formula, case, functional, remark, core-level O 1s binding-energy shift (relative to its element's mean in the defect-free film) [eV]
a-InGaZnO4 obtained at a quenching rate of 270 K ps⁻¹, "O atom (of a hydroxyl; neighbours In at 2.18 Å (which has 5 O), In at 2.20 Å (5 O), Zn at 2.45 Å (4 O); H at 0.990 Å; 0.99 Å from the defect) at an O vacancy holding two H (charge +2; as one H on metal and a hydroxyl; the missing O was bonded to 2 In and 2 Ga; nearest metals Ga at 1.8 Å, In at 2.0 Å, Ga at 2.4 Å, In at 2.6 Å and In at 3.7 Å)", LAK ΔSCF on r²SCAN geometries, "a learned potential made the glass; without the cell's charged background, about 0.2 eV higher per unit of positive charge", 1.60